{"formula": "C₃₂H₃₀Si₂", "sg": "P1̄", "xc": "r2SCAN+rVV10", "nearest neighbours (C–H) [Å]": 1.08, "nearest neighbours (C–C) [Å]": 1.22, "nearest neighbours (Si–C) [Å]": 1.83}
{"formula": "GaCuNb₆", "sg": "Pm3̄", "xc": "DFT-r2SCAN", "nearest neighbours (Nb–Nb) [Å]": 2.53, "nearest neighbours (Nb–Cu) [Å]": 2.86, "nearest neighbours (Nb–Ga) [Å]": 2.88}
{"formula": "C₁₂H₈AgN₂O₄", "sg": "P2₁/c", "xc": "r2SCAN+rVV10", "hole mass (along c) [m_e]": 9.2, "hole mass (along b) [m_e]": 22}
{"formula": "Sn₄AuSe₂S", "sg": "P2/m", "xc": "r2SCAN+rVV10", "reflectance (450 nm) [%]": 61, "reflectance (550 nm) [%]": 59, "reflectance (633 nm) [%]": 59, "reflectance (650 nm) [%]": 59}
{"formula": "AgBeF3", "sg": "C2/c", "xc": "DFT-r2SCAN", "volume [Å³ per atom]": 12}
{"formula": "Tl2MnGeTe4", "sg": "I-42m", "xc": "r2SCAN+rVV10", "nearest neighbours (Ge–Te) [Å]": 2.62, "nearest neighbours (Mn–Te) [Å]": 2.75, "nearest neighbours (Tl–Tl) [Å]": 3.47}
{"formula": "BaInGe", "sg": "P3m1", "xc": "DFT-r2SCAN", "interband ε2 (0.5 eV)": 0.96, "interband ε2 (0.75 eV)": 5.0, "interband ε2 (1 eV)": 6.8, "interband ε2 (1.25 eV)": 6.1, "interband ε2 (1.5 eV)": 12, "interband ε2 (2 eV)": 16}
{"formula": "Ca5YAg6", "sg": "Cmmm", "xc": "DFT-r2SCAN", "mean Bader basin volume (Ca) [Å³]": 15.1, "mean Bader basin volume (Y) [Å³]": 17.6, "mean Bader basin volume (Ag) [Å³]": 34.0}
{"formula": "AlMg₂NaTe₄", "sg": "Pmn2₁", "xc": "r2SCAN+rVV10", "quadrupole coupling size (Mg) [MHz]": 1.62, "highest NQR line (Mg) [MHz]": 0.468, "field gradient Vzz (Al) [×10²¹ V/m²]": -0.098, "field gradient's asymmetry (Al)": 0.75, "quadrupole coupling size (Al) [MHz]": 0.349, "highest NQR line (Al) [MHz]": 0.096}
{"formula": "BiGaTe", "sg": "Pm", "xc": "r2SCAN+rVV10", "nearest neighbours (Ga–Te) [Å]": 2.66, "nearest neighbours (Bi–Ga) [Å]": 2.71}
{"formula": "IrLaPF", "sg": "P4/nmm", "xc": "DFT-r2SCAN", "colour CIELAB (L*)": 71, "colour CIELAB (a*)": 0.00, "colour CIELAB (b*)": -1, "colour CIELAB (C*)": 1}
{"formula": "VCrCs₂S₄", "sg": "Fddd", "xc": "r2SCAN+rVV10 shifted to the HSE06 gap", "refractive index at 589 nm (along a)": 3.59, "refractive index at 589 nm (along b)": 2.11, "refractive index at 589 nm (along c)": 2.08}
{"formula": "AlPtSr₂", "sg": "R3m", "xc": "r2SCAN+rVV10", "plasma frequency [eV]": 4.10, "rms Fermi velocity [×10⁵ m/s]": 5.30, "resistivity times mean free path [×10⁻¹⁶ Ω m²]": 16.7, "lowest plasma frequency [eV]": 3.05, "highest plasma frequency [eV]": 4.53, "resistivity times mean free path along best axis [×10⁻¹⁶ Ω m²]": 14.3}
{"formula": "CsCl-type CaTl", "sg": "Pm-3m", "xc": "DFT-r2SCAN", "elastic constant (C11) [GPa]": 50.2, "elastic constant (C12) [GPa]": 30.3, "elastic constant (C44) [GPa]": 31.9}
{"formula": "Ga₃ZnRh₄Ca₂", "sg": "P4̄m2", "xc": "DFT-r2SCAN", "permittivity at 633 nm (ε1)": -7.5, "permittivity at 633 nm (ε2)": 18}
{"formula": "C₁₅H₁₃BrO₃S", "sg": "P2₁", "xc": "r2SCAN+SOC", "valence spin splitting [meV]": 0.00, "conduction spin splitting [meV]": 0.00}